Calculated properties

Calculations on the reaction MoCp2Cl2(g) + 2 Al(CH3)3(g) → Mo(s) + 2 Al(CH3)2Cl(g) + 2 CpH(g) + 1/2 CH3CCH(g) + 1/2 CH4(g) with r2SCAN+rVV10//rev-vdW-DF2 (remark: this method missed its lab check, putting depositions too far uphill) yield an electronic reaction energy of 0.11 eV, a reaction free energy with each gas at 1 bar (200 °C) of -1.51 eV, a reaction free energy with each gas at 1 bar (300 °C) of -1.82 eV and a reaction free energy with each gas at 1 bar (400 °C) of -2.13 eV.
With r2SCAN+rVV10//rev-vdW-DF2, we obtain for the reaction Ni(Me-amd)2(g) + 4 HCOOH(g) → Ni(s) + 4 HCN(g) + 8 CO(g) + 11 H2(g) (Me-amd: N,N'-dimethylacetamidinate) (remark: this method missed its lab check, putting depositions too far uphill) an electronic reaction energy of 18.20 eV, a reaction free energy with each gas at 1 bar (200 °C) of 3.44 eV, a reaction free energy with each gas at 1 bar (300 °C) of 0.98 eV and a reaction free energy with each gas at 1 bar (400 °C) of -1.50 eV.
With RPBE//rev-vdW-DF2, we obtain for the reaction CoCp2(g) + CH3OH(g) → Co(s) + 2 CpH(g) + HCHO(g) (remark: this method missed its lab check, putting depositions too far uphill) an electronic reaction energy of 0.52 eV, a reaction free energy with each gas at 1 bar (200 °C) of -0.32 eV, a reaction free energy with each gas at 1 bar (300 °C) of -0.47 eV and a reaction free energy with each gas at 1 bar (400 °C) of -0.61 eV.